MACE-MPA-0 (machine-learned potential) run on MgScGa [P-62m] finished: formation energy from the elements = -0.4 eV/atom